Calculated properties

crystal & theory & remark & result \\
\hline
P63mc Ru7B3(10-10) on P42/mnm MgF2(100) & r2SCAN+rVV10 with HSE06 band edges & this method failed a lab check: a barrier's change between two metals on one substrate & electron Schottky barrier 3.04 eV; hole Schottky barrier 6.59 eV \\
TaC (100) [Fm$\bar{3}$m]/NbRu (101) [P4/mmm] interface & r2SCAN+rVV10 & - & work of separation 3.58 J m⁻²; minimum distance across the interface d$_{min}$ 2.20 Å; contact potential difference Φ(TaC) − Φ(NbRu) -0.828 eV \\